## Cd3SeTe2 (P3m1), under 3 GPa
PBEsol+D3(BJ) results
cell volume per atom: 29 Å³/atom

## ferroelectric lithium tantalate (R3c), ε_biax = +2.25% in the (0001) plane, all other strains zero
PBEsol results
remark: without LO-TO splitting
highest optical phonon frequency at Γ: 892 cm-1

## Ti2W5 (Fmmm), +2% uniaxial strain along [100]
EAM (force field) results
cell volume per atom: 16 Å³/atom

## Ba2TiSnO6 (P4/mmm), uniaxially strained by +1% along [100]
PBEsol results
cell length c: 4.062 Å
crystal density: 6.631 g/cm3
nearest-neighbor distance averaged over all atoms: 2.171 Å
shortest Ba–X distance (X in the first shell): 2.860 Å
maximum first-shell bond length around barium: 2.895 Å
mean lateral strain ε_lat: -0.229 %